When the (010) surface plane of neodymium dioxide (NdO2) in #12 (4.0 Å slab) is calculated with r2SCAN, the net magnetization is 1.0 Bohr magnetons per atom. We ran LDA on the (010) surface of Pt6Ni5Si in Cmmm (11.5 Å film) and found that its net magnetization is 0.3 Bohr magnetons per atom. When the (010) Zn5Pt6Mn surface in #65 (12.0 Å slab) is calculated with HSE06 (remark: not the ground state), the net magnetization is 0.4 Bohr magnetons per atom. We ran PBEsol+SOC on Tl2MnCl2Br4 in I4/mmm and found that its net magnetization is 0.3 Bohr magnetons per atom. We ran PBEsol on the (100) surface of VRu4Ge3 in I4/mmm (6.3 Å film) and found that its net magnetization is 0.0 Bohr magnetons per atom. When the (11-20) surface of Mn4NiAuN2 in P-6m2 (5.6 Å film) is calculated with r2SCAN, the net magnetization is 2.0 Bohr magnetons per atom. We ran LDA on the (110) Al5Cu3NiCo surface in #99 (6.2 Å slab) and found that its net magnetization is 0.0 Bohr magnetons per atom. When the (11-20) NiAs-type cobalt monoantimonide surface (3.8 Å slab) is calculated with r2SCAN, the net magnetization is 0.4 Bohr magnetons per atom. We ran r2SCAN on the (010) surface of MnIr5 in Cmmm (5.7 Å film) and found that its net magnetization is 0.4 Bohr magnetons per atom. We ran HSE06 on the (110) surface of Pd3NiCu2 in P4/mmm (6.2 Å film) and found that its net magnetization is 0.3 Bohr magnetons per atom. When a (100) film of gadolinium vanadate (GdVO4) (thickness ~7 Å, Se replacing the outermost O atoms) is calculated with PBEsol, the net magnetization is 1.2 Bohr magnetons per atom. When the (100) surface of CoPtCu in I4mm (5.3 Å film) is calculated with PBEsol, the net magnetization is 0.7 Bohr magnetons per atom. We ran MS-B86bl on CePdCd in P-62m and found that its net magnetization is 0.3 Bohr magnetons per atom. When the (100) PbFCl-type NdSF surface (9.7 Å slab) is calculated with PBEsol, the net magnetization is 1.0 Bohr magnetons per atom. When the (10-10) TiTl2LiCl6 surface in #164 (11.9 Å slab) is calculated with MS-PBEl, the net magnetization is 0.1 Bohr magnetons per atom. When a (001) film of NiCo2 (roughly 10 Å in thickness, a {100} face of the cubic parent, outermost cobalt substituted with iron) is calculated with PBEsol, the net magnetization is 1.5 Bohr magnetons per atom.